When a bilayer of GaSe-type GaInS2 (S-Ga-In-S from the bottom) in AbbA CbbC stacking (stacking written from the bottom layer up, anion sites capitalized) is calculated with HSE06-D3(BJ) on r²SCAN+rVV10 geometries (remark: not checked against measurements; sensitive to the layer spacing, which this method didn't relax), the E − E(AbbA BaaB) is -1.72 meV per unit cell.

When an Y dopant on a Hf site neighboring an O-site vacancy in HfZrO4 (Pc, #7) (polar orthorhombic phase, Hf and Zr in alternate (001) planes, charge 0, spin 1/2, on the O site with 2 Hf and 1 Zr at a mean 2.11 Å, about C1 symmetry, nucleus: Zr with 6 O at 2.03 to 2.22 Å, with the most spin) is calculated with hybrid DFT (HSE06), the quadrupolar coupling constant of ⁹¹Zr is -55.5 MHz, the EFG asymmetry parameter η is 0.22, the atomic spin population (Voronoi partitioning) is 0.274 electrons, the s-projected spin magnetization within the atom's PAW sphere is 0.027 electrons, the site-projected net spin of p character (PAW sphere) is 0.006 electrons and the d-orbital spin population in the atom's PAW sphere is 0.105 electrons.

When H in place of one N atom 4.8 Å below the N-terminated ε-TaN(10-11) surface is calculated with RPBE on rescaled rev-vdW-DF2 geometries (remark: the same calculation in rev-vdW-DF2 missed its lab check on pure metals), the substitution energy (H taken from gaseous ½ H2, N returned to gaseous NH3 minus 3/2 H2) is 2.45 eV.

We ran binary-encounter-Bethe (BEB) theory on G0W0 levels//ωB97X-D3(BJ) on gaseous SiH2(py) (name: dihydrido(pyridine)silicon) (remark: not checked against measurements) and found that its Maxwell-averaged electron ionisation rate coefficient ⟨σv⟩ at T_e = 2 eV is 1.7e-15 m³/s, its Maxwell-averaged electron ionisation rate coefficient ⟨σv⟩ at T_e = 3 eV is 8.3e-15 m³/s, its Maxwell-averaged electron ionisation rate coefficient ⟨σv⟩ at T_e = 5 eV is 3.8e-14 m³/s and its Maxwell-averaged electron ionisation rate coefficient ⟨σv⟩ at T_e = 10 eV is 1.5e-13 m³/s.